DFT results

formula, symmetry, case, theory, remark, result, expt.
NbWS4, Cm, "sheet, 1 layer", DFT-PBEsol, -, N(E) within ~0.2 eV of E_F 0.459 states/eV per atom, -
B27 TiSi, -, -, AM05, -, N(E) within ~0.2 eV of E_F 0.312 states/eV per atom, -
Cu3Sn, P63/mmc, "(0001) surface, 6.4 Å film", DFT-PBE, -, N(E) within ~0.2 eV of E_F 0.388 states/eV per atom, -
CSi3 (11-20) surface, "R3m, rhombohedral", t_film = 5.1 Å, DFT-PBEsol, -, N(E) within ~0.2 eV of E_F 0.377 states/eV per atom, -
PdNiSi2 (100) surface, "Pmn21, orthorhombic", t_film = 5.1 Å, DFT-PBE, doubtful, N(E) within ~0.2 eV of E_F 0.390 states/eV per atom, -
AlRu, -, "film with its surfaces parallel to the (110) planes, approximately 8 Å thick, with Ti on the outermost Al sites", DFT-PBEsol, -, N(E) within ~0.2 eV of E_F 0.804 states/eV per atom, -
VPt3, Pm-3m, -, DFT-PBE, -, N(E) within ~0.2 eV of E_F 1.136 states/eV per atom; mean Fermi velocity ⟨v_F⟩ 2.520 10⁵ m/s; spin polarization near the Fermi level 72.83 %; maximum spin magnetic moment on a single atom 1.391 μB, "VPt3 (phase not stated): ordered moment 1 μB (for V, 1.7 K, atomically ordered)"
Pt3Se4Te2 (100) surface, "C2/m, monoclinic", t_film = 10.1 Å, DFT-PBE, -, N(E) within ~0.2 eV of E_F 0.505 states/eV per atom, -
PdGe, -, "(001) film, about 10 Å thick", rVV10, -, N(E) within ~0.2 eV of E_F 0.526 states/eV per atom, -
AgInSn, P3m1, -, r2SCAN+D3(BJ), -, N(E) within ~0.2 eV of E_F 0.360 states/eV per atom; mean Fermi velocity ⟨v_F⟩ 10.68 10⁵ m/s, -
CaC2, "Cmcm, orthorhombic", -, DFT-PBE, -, N(E) within ~0.2 eV of E_F 0.186 states/eV per atom, -
PdAu (10-10) surface, "R-3m, rhombohedral", t_film = 4.1 Å, DFT-PBEsol, -, N(E) within ~0.2 eV of E_F 1.041 states/eV per atom, -
Ca2CuO2Cl2 (100) surface, "I4/mmm, tetragonal", t_film = 9.6 Å, DFT (r2SCAN), -, N(E) within ~0.2 eV of E_F 0.155 states/eV per atom, -
TiVW2N2, "Imm2, orthorhombic", -, r2SCAN+rVV10, -, N(E) within ~0.2 eV of E_F 0.455 states/eV per atom, -
rutile VO2 (001) surface, "P42/mnm, tetragonal", t_film = 4.3 Å, vdW-DF2, -, N(E) within ~0.2 eV of E_F 0.268 states/eV per atom; spin polarization near the Fermi level 99.65 %; maximum spin magnetic moment on a single atom 0.818 μB, -
ordered Hf0.25Zr0.75 (0001) surface, "P63/mmc, hexagonal", t_film = 5.1 Å, DFT-PBEsol, -, N(E) within ~0.2 eV of E_F 1.621 states/eV per atom, -
Au4Cu (10-11) surface, "R-3m, rhombohedral", t_film = 7.6 Å, DFT (r2SCAN), -, N(E) within ~0.2 eV of E_F 0.308 states/eV per atom, -
hcp Ag (0001) surface, "P63/mmc, hexagonal", t_film = 16.4 Å, DFT-PBEsol, -, N(E) within ~0.2 eV of E_F 0.303 states/eV per atom, -
SiWO4, "Cmmm, orthorhombic", -, DFT-PBE, -, N(E) within ~0.2 eV of E_F 0.293 states/eV per atom, -
Heusler MnRh2Ge (110) surface, -, t_film = 4.3 Å, PW91, -, N(E) within ~0.2 eV of E_F 0.608 states/eV per atom; spin polarization near the Fermi level 18.18 %; maximum spin magnetic moment on a single atom 4.129 μB, -
alpha-Ta (110) surface, -, t_film = 20.9 Å, DFT (LDA), -, N(E) within ~0.2 eV of E_F 1.304 states/eV per atom, -
B19 WIr (001) surface, -, t_film = 19.4 Å, optB86b-vdW, -, N(E) within ~0.2 eV of E_F 0.765 states/eV per atom, -
Mn2CuSn (100) surface, "Ama2, orthorhombic", t_film = 4.3 Å, DFT (LDA), -, N(E) within ~0.2 eV of E_F 1.006 states/eV per atom; spin polarization near the Fermi level -51.64 %; maximum spin magnetic moment on a single atom 3.869 μB, -
Ge4SiC3, P3m1, "(11-20) surface, 8.4 Å film", DFT-PBE, -, N(E) within ~0.2 eV of E_F 0.288 states/eV per atom, -
Fe, -, "film with its surfaces parallel to the (001) planes, roughly 10 angstroms thick", DFT (LDA), -, N(E) within ~0.2 eV of E_F 1.230 states/eV per atom; spin polarization near the Fermi level -18.17 %; maximum spin magnetic moment on a single atom 2.895 μB, -
LiAg2Cd (110) surface, "Fm-3m, cubic", t_film = 4.6 Å, DFT-PBEsol, doubtful, N(E) within ~0.2 eV of E_F 0.366 states/eV per atom, -
FeSe, "P63/mmc, hexagonal", -, DFT (LDA), -, N(E) within ~0.2 eV of E_F 1.142 states/eV per atom; mean Fermi velocity ⟨v_F⟩ 2.759 10⁵ m/s; spin polarization near the Fermi level -34.30 %; maximum spin magnetic moment on a single atom 1.635 μB, -
NiFe, -, "film with its surfaces parallel to the (110) planes, approximately 10 Å thick, with Al on the outermost Fe sites", DFT-PBE, -, N(E) within ~0.2 eV of E_F 0.691 states/eV per atom; maximum spin magnetic moment on a single atom 2.529 μB, -
TiNbGe4 (010) surface, "Amm2, orthorhombic", t_film = 5.6 Å, DFT-PBE, -, N(E) within ~0.2 eV of E_F 0.803 states/eV per atom, -
Fe2ZrSi2, "I4/mmm, tetragonal", -, DFT (LDA), -, N(E) within ~0.2 eV of E_F 0.811 states/eV per atom, -
CuAu2, C2/c, "(001) surface, 11.4 Å film", DFT-PBEsol, -, N(E) within ~0.2 eV of E_F 0.321 states/eV per atom, -
VTaC2, R-3m, "(10-10) surface, 5.3 Å film", DFT (LDA), -, N(E) within ~0.2 eV of E_F 0.514 states/eV per atom, -